Simulation summary

YCo$_{4}$In$_{6}$ (space group C2, no. 5) by r2SCAN → heat of formation -0.1 eV/atom
Ce$_{2}$Te$_{7}$O$_{17}$Cl$_{2}$ (space group P2/c, no. 13) by r2SCAN → heat of formation -1.6 eV/atom
Sr$_{2}$InUO$_{6}$ (space group P2$_{1}$/c, no. 14) by r2SCAN+U → heat of formation -3.1 eV/atom
Ba$_{3}$Pd$_{3}$In (space group Cmcm, no. 63) by r2SCAN → heat of formation -0.6 eV/atom
La$_{5}$Sn$_{11}$ (space group Immm, no. 71) by r2SCAN → heat of formation -0.7 eV/atom
Nb-1212 (Sr$_{2}$GdCu$_{2}$NbO$_{8}$) (space group I4/mcm, no. 140) by r2SCAN+U → heat of formation -2.7 eV/atom
KOs(PO$_{4}$)$_{2}$ (space group R$\bar{3}$, no. 148) by r2SCAN → heat of formation -2.0 eV/atom
TaBe$_{3}$ (space group R$\bar{3}$m, no. 166) by r2SCAN → heat of formation -0.3 eV/atom
Fr2PCl5 (space group I4mm) by r2SCAN+rVV10 → heat of formation -1.5 eV/atom
ordered Cs$_{0.4}$Rb$_{0.6}$Br (space group C2/m, no. 12) by r2SCAN+rVV10 → heat of formation -2.0 eV/atom
praseodymium monosilicide (space group Pnma, no. 62) by r2SCAN → heat of formation -0.8 eV/atom
ordered W$_{0.5}$Mo$_{0.5}$Te$_{0.5}$Se$_{0.5}$S (space group P3m1, no. 156) by r2SCAN+rVV10 → heat of formation -0.6 eV/atom
Y$_{2}$NiGa (space group P4/mmm, no. 123) by r2SCAN → heat of formation -0.5 eV/atom
Li$_{3}$Pt$_{2}$P (space group I4$_{1}$/amd, no. 141) by r2SCAN → heat of formation -0.8 eV/atom
CdTcCl$_{6}$ (space group P$\bar{3}$1m, no. 162) by r2SCAN+rVV10 → heat of formation -1.1 eV/atom
La$_{2}$VN$_{3}$ (space group Immm, no. 71) by r2SCAN → heat of formation -1.4 eV/atom
La4Pd12Ge (space group Im-3m) by r2SCAN → heat of formation -0.9 eV/atom
PdZrSe$_{2}$ (space group P2$_{1}$/c, no. 14) by r2SCAN+rVV10 → heat of formation -1.1 eV/atom
V$_{2}$Fe$_{3}$Zn (space group P4/mmm, no. 123) by r2SCAN → heat of formation 0.0 eV/atom
Sc$_{2}$MoRu$_{5}$B$_{2}$ (space group P4/mbm, no. 127) by r2SCAN → heat of formation -0.5 eV/atom
NaLi$_{2}$PuCl$_{6}$ (space group R3, no. 146) by r2SCAN → heat of formation -2.2 eV/atom
La8Au2Al (space group Imm2) by r2SCAN → heat of formation -0.4 eV/atom
Ca$_{2}$ScInO$_{5}$ (space group Cmc2$_{1}$, no. 36) by r2SCAN → heat of formation -2.9 eV/atom
hatchite (TlAgPbAs$_{2}$S$_{5}$) by r2SCAN+rVV10 → heat of formation -0.3 eV/atom